Calculated properties

Task: estimate the r2SCAN result for LaRhO3 (space group R-3c).
Answer: magnetic moment 0.00 Bohr magnetons per atom

Task: estimate the r²SCAN+rVV10 result for monoclinic Ba₂Sb₂O₅ (space group P2₁/c, No. 14).
Answer: magnetic moment 0.00 Bohr magnetons per atom

Task: estimate the PBE result for cubic IrSrBa (space group F4̄3m, No. 216).
Answer: magnetic moment 0.00 Bohr magnetons per atom

Task: estimate the rev-vdW-DF2 result for wolframite-type magnesium wolframate.
Answer: magnetic moment 0.00 Bohr magnetons per atom